DFT results

crystal & symmetry & case & theory & remark & result & lab value \\
\hline
TiCuNiAl & F-43m & - & MS-B86bl & doubtful: it includes the strain energy of another functional's geometry & energy of mixing from TiCu2Al and TiNi2Al in the Fm-3m structure -10.81 meV/atom & - \\
LiLa$_{2}$O$_{3}$H & Immm & (0 1 0) surface, 9.3 Å film & BLYP+D3 & doubtful: it includes the strain energy of another functional's geometry & surface energy 1.60 J/m² & - \\
SrRh$_{2}$Ga$_{2}$ & I4/mmm & (1 0 0) surface, 8.6 Å film & SOGGA & doubtful: it includes the strain energy of another functional's geometry & surface energy 1.54 J/m² & - \\
stannite CZGeS & - & Ru$_\text{Cu}$ center, 1 in 8 & HSE06 hybrid DFT & - & theoretical widest gap near the Fermi level 1.092 eV; theoretical gap between filled and empty levels 1.092 eV; net spin moment of the cell 3 μB; largest spin moment on one atom 1.892 μB & undoped Cu2ZnGeS4 (stannite, I-42m): band gap 2.25 eV (300 K, direct) \\
BaBePH & P3m1 & - & SevenNet-l3i5 (machine-learned potential) & - & bulk modulus 68 GPa & - \\
1T-platinum(IV) selenide & - & Bi$_\text{Pt}$ center, 1 in 9 & r2SCAN-L & - & density of states within about 0.4 eV of the Fermi level 0.196 states/eV per atom & - \\
Cu$_{2}$CdSnS$_{3}$Se & Cm & V$_\text{Se}^{0}$ center, 32-atom cell & DFT-LDA & - & theoretical gap between filled and empty levels 0.217 eV & - \\
YSnSe$_{2}$O & P4/nmm & Se$_\text{Sn}^{0}$ center, 30-atom cell & DFT-LDA & doubtful & density of states within about 0.4 eV of the Fermi level 0.230 states/eV per atom & - \\
NaHg$_{2}$GaO$_{4}$ & I$\bar{4}$2m & - & r2SCAN meta-GGA & - & hole mass (harmonic mean over directions) 0.327 m_e & - \\
TaNb$_{2}$W$_{3}$ & P4/mmm & - & DFT (PBEsol) & - & volume 16.5 Å³ per atom & - \\
LaSb$_{5}$O$_{12}$ & R$\bar{3}$m & Sc$_\text{La}$ center, 1 in 4 & DFT (PBEsol) & - & lattice constant a 7.314 Å; lattice constant c 16.34 Å; change in volume per atom -0.855 % & - \\
In2Te & - & (110) film, about 12 Å thick, with Au for the outermost In & DFT (PBEsol) & - & work function 4.32 eV & - \\
Au$_{4}$Cu$_{4}$In & I4/m & (1 0 0) surface, 4.0 Å film & HSE06 hybrid DFT & doubtful & work function 4.76 eV & - \\
NbCo$_{4}$Al$_{5}$ & P4/mmm & (1 1 0) surface, 6.0 Å film & DFT (PBEsol) & - & surface energy 2.38 J/m² & - \\
ZrO$_{2}$ (zirconium(IV) oxide) & - & (110)-cut slab, about 7 Å thick, with Se for the outermost O & DFT (PBEsol) & - & mean distance to the nearest neighbour 2.177 Å; height between the outermost atoms 8.301 Å; distance from a replaced site to the nearest atom of the rest of the film 2.578 Å & - \\
In$_{2}$Ga$_{4}$PSb$_{5}$ & P3m1 & V$_\text{Sb}^{0}$ center (site 5 of 5), 48-atom cell & DFT-LDA & - & theoretical gap between filled and empty levels 0.000 eV & - \\
AlNbO$_{4}$ (aluminum orthoniobate) & P2/c & V$_\text{O}^{0}$ center (next to 2 Al and 1 Nb), 48-atom cell & r2SCAN meta-GGA & - & theoretical widest gap near the Fermi level 2.422 eV; theoretical gap between filled and empty levels 1.086 eV & - \\
CaMgAuAl & C2/m & (0 0 1) surface, 7.6 Å film & HSE06 hybrid DFT & - & theoretical band gap 0.00 eV & - \\
CoAg$_{2}$Cu$_{3}$ & P$\bar{3}$m1 & (11$\bar{2}$0) surface, 8.0 Å film & r2SCAN meta-GGA & - & density of states within about 0.2 eV of the Fermi level 0.424 states/eV per atom; spin polarisation near the Fermi level -15.96 %; largest spin moment on one atom 2.073 μB & - \\
PtAu & Cmmm & (1 0 0) surface, 6.9 Å film & vdW-DF3-opt1 & - & work function 5.22 eV & - \\
In$_{3}$GaP$_{2}$Sb$_{2}$ & Pm & - & r2SCAN meta-GGA & - & lattice constant a 7.486 Å; lattice constant b 4.322 Å; lattice constant c 7.564 Å & - \\
In$_{3}$SnBi & C2/m & Cd$_\text{In}$ center (next to 3 Bi, 6 In and 3 Sn), 1 in 18 & DFT (PBEsol) & doubtful: the k-mesh, or the interpolation on it, may be too coarse & lattice constant a 10.67 Å; lattice constant b 4.754 Å; lattice constant c 10.64 Å & - \\
Fe$_{6}$PtPdNi$_{2}$ & P4mm & (1 1 0) surface, 7.5 Å film & DFT (PBEsol) & - & net moment 1.90 μB per atom & - \\
TbPtSb & F$\bar{4}$3m & (1 1 0) surface, 4.6 Å film & r2SCAN meta-GGA & doubtful: the cell isn't fully relaxed & work function 3.54 eV & - \\
SrYPt$_{2}$P$_{2}$ & P$\bar{3}$m1 & - & DFT (PBEsol) & - & energy of formation -1.28 eV per atom & - \\
ScO$_{2}$ (scandium dioxide) & C2/m & P$_\text{O}$ center (next to 4 Sc), 1 in 16 & DFT (PBEsol) & - & net spin moment of the cell 1 μB; largest spin moment on one atom 0.161 μB & - \\
TiNb7Al4C4 & P3m1 & - & r2SCAN meta-GGA & - & density of states within about 0.4 eV of the Fermi level 0.355 states/eV per atom & - \\
Mg$_{2}$Sc$_{6}$N & Fm$\bar{3}$m & (1 1 1) surface, 10.4 Å film & r2SCAN meta-GGA & - & theoretical band gap 0.00 eV & - \\
Mo$_{2}$C (molybdenum hemicarbide) & Pnnm & (1 1 0) surface, 10.4 Å film & PET-MAD-S 1.6 (machine-learned potential) & - & surface energy 2.91 J/m² & - \\
CdI2 & P-3m1 & sheet, 2 layers & HSE06+D3 & - & theoretical band gap 3.38 eV & bulk CdI2 (phase not stated): band gap 3.5 eV \\
Sr$_{5}$CaZn$_{6}$ & Cmmm & (0 1 0) surface, 8.0 Å film & OFR2 & - & theoretical band gap 0.00 eV & - \\
Y3Ni2Si2 & Immm & (010) surface, 6.1 Å film & r2SCAN meta-GGA & - & mean distance to the nearest neighbour 2.524 Å; distance between the film's outermost nuclei 4.116 Å; shortest distance between two atoms 2.253 Å & - \\